We ran a switching path (energies and Berry phases in r2SCAN) on V2Ti4Bi3K3O18 (P2, #3) and found that its theoretical polarization switching field is 20.7 MV/cm.